Computed values

Ta5Sb4 (I4/m) | r2SCAN meta-GGA | density: 12.18 g/cm³ | energy above competing phases: -36 meV/atom | cohesive energy: 5.76 eV/atom | states at Fermi level: 0.40 per eV per atom
Mg₂Pd₅Tl (Pbam) | r2SCAN meta-GGA | density: 10.13 g/cm³ | energy above competing phases: -24 meV/atom | cohesive energy: 3.78 eV/atom | states at Fermi level: 0.21 per eV per atom
Sc4GeSe3 (P2/c) | r2SCAN meta-GGA | density: 4.92 g/cm³ | energy above competing phases: -1 meV/atom | cohesive energy: 5.11 eV/atom | states at Fermi level: 0.41 per eV per atom
MgCr2F12 (P-1) | r2SCAN+rVV10 | density: 3.35 g/cm³ | energy above competing phases: -3 meV/atom | cohesive energy: 4.06 eV/atom
AlCNSi (P3m1) | r2SCAN meta-GGA | density: 3.24 g/cm³ | energy above competing phases: 38 meV/atom | cohesive energy: 6.09 eV/atom
BiCa₂O₆V (Cmc2₁) | r2SCAN meta-GGA | density: 4.93 g/cm³ | energy above competing phases: -40 meV/atom | cohesive energy: 5.52 eV/atom
FeHfSi (Pnma), treated as non-magnetic | r2SCAN meta-GGA | density: 10.14 g/cm³ | cohesive energy: 5.86 eV/atom | states at Fermi level: 0.251 per eV per atom
RbB6 (Pm-3m) | r2SCAN meta-GGA | density: 3.22 g/cm³ | energy above competing phases: -9 meV/atom | cohesive energy: 5.42 eV/atom | states at Fermi level: 0.19 per eV per atom
O₈SnTi₃ (P2) | r2SCAN meta-GGA | density: 5.07 g/cm³ | energy above competing phases: 23 meV/atom | cohesive energy: 6.28 eV/atom
V3Cr4 (R3m), no spin | r2SCAN meta-GGA | density: 7.12 g/cm³ | cohesive energy: 3.91 eV/atom | states at Fermi level: 0.608 per eV per atom
Fe₄MgY (F4̄3m) | r2SCAN meta-GGA | density: 5.95 g/cm³ | energy above competing phases: 108 meV/atom | cohesive energy: 4.01 eV/atom | states at Fermi level: 0.57 per eV per atom
Cl₂₄Rh₇Se₃₆Ta (P1) | r2SCAN+rVV10 | density: 4.26 g/cm³ | energy above competing phases: 51 meV/atom | cohesive energy: 3.11 eV/atom
AgBr₃Cd (P2₁) | r2SCAN+D4 | density: 4.89 g/cm³ | energy above competing phases: 83 meV/atom
Ga₂OSc₄ (I4/mmm) | r2SCAN meta-GGA | density: 4.31 g/cm³ | energy above competing phases: 41 meV/atom | cohesive energy: 4.86 eV/atom | states at Fermi level: 0.21 per eV per atom
Fe₃Ga₈InSc₃ (Pm3̄m) | r2SCAN meta-GGA | density: 6.77 g/cm³ | energy above competing phases: 38 meV/atom | cohesive energy: 3.81 eV/atom | states at Fermi level: 0.41 per eV per atom
BaCuFS (P4/nmm) | r2SCAN+rVV10 | density: 5.60 g/cm³ | energy above competing phases: -17 meV/atom | cohesive energy: 4.90 eV/atom
Rb2Ba6Sb5HO (I4/mcm) | r2SCAN meta-GGA | density: 4.82 g/cm³ | energy above competing phases: 14 meV/atom | cohesive energy: 3.40 eV/atom
CaY3Au2 (Pmc21) | r2SCAN meta-GGA | density: 7.21 g/cm³ | energy above competing phases: 14 meV/atom | cohesive energy: 4.23 eV/atom | states at Fermi level: 0.85 per eV per atom
merwinite (Ca₃MgO₈Si₂) | r2SCAN meta-GGA | density: 3.33 g/cm³ | energy above competing phases: 17 meV/atom | cohesive energy: 6.11 eV/atom [lab value: density 3.33 g/cm³ (merwinite)]
As₇CoIn₂₄Te₂₄ (P1) | r2SCAN+rVV10 | density: 5.69 g/cm³ | energy above competing phases: 73 meV/atom | cohesive energy: 3.02 eV/atom
Bi₂Se (P3̄m1) | r2SCAN+rVV10 | density: 8.67 g/cm³ | energy above competing phases: 7 meV/atom | cohesive energy: 2.84 eV/atom | states at Fermi level: 0.05 per eV per atom
AlNiTi₂ (I4/mmm) | r2SCAN meta-GGA | density: 5.17 g/cm³ | energy above competing phases: 24 meV/atom | cohesive energy: 4.85 eV/atom | states at Fermi level: 0.73 per eV per atom
Ag₃Cu₇ (P4/mmm) | r2SCAN meta-GGA | density: 9.65 g/cm³ | energy above competing phases: 50 meV/atom | cohesive energy: 3.54 eV/atom | states at Fermi level: 0.30 per eV per atom
Br₄KTm (C2/c) | r2SCAN+rVV10 | density: 3.52 g/cm³ | energy above competing phases: 52 meV/atom
1T-Te₂Ti (P3̄m1) | optB86b-vdW | density: 6.34 g/cm³ | energy above competing phases: -28 meV/atom | states at Fermi level: 0.50 per eV per atom [lab value: density 6.28 g/cm³]
Zr6O11 (Pmm2) | r2SCAN meta-GGA | density: 5.95 g/cm³ | energy above competing phases: 82 meV/atom | cohesive energy: 7.41 eV/atom
Fe₅Ga₃ (Fmm2) | r2SCAN meta-GGA | density: 7.96 g/cm³ | energy above competing phases: 59 meV/atom | cohesive energy: 4.04 eV/atom | states at Fermi level: 0.44 per eV per atom
Au₃Pd₂Sr₃ (Cmcm) | r2SCAN meta-GGA | density: 8.55 g/cm³ | energy above competing phases: 26 meV/atom | cohesive energy: 3.71 eV/atom | states at Fermi level: 0.33 per eV per atom
CoN₄₈W₂₃ (C2) | r2SCAN meta-GGA | density: 5.59 g/cm³ | energy above competing phases: 242 meV/atom | cohesive energy: 6.01 eV/atom | states at Fermi level: 0.10 per eV per atom
Ge₃Mo₄V (I4/mcm) | r2SCAN meta-GGA | density: 9.22 g/cm³ | energy above competing phases: 30 meV/atom | cohesive energy: 5.05 eV/atom | states at Fermi level: 0.51 per eV per atom
Nb2Cr2C3 (R-3m), no spin | r2SCAN+rVV10 | density: 7.22 g/cm³ | cohesive energy: 6.59 eV/atom | states at Fermi level: 0.484 per eV per atom
MoTa₂₄W₇ (Fm3̄m) | r2SCAN meta-GGA | density: 17.11 g/cm³ | energy above competing phases: 28 meV/atom | cohesive energy: 7.93 eV/atom | states at Fermi level: 1.02 per eV per atom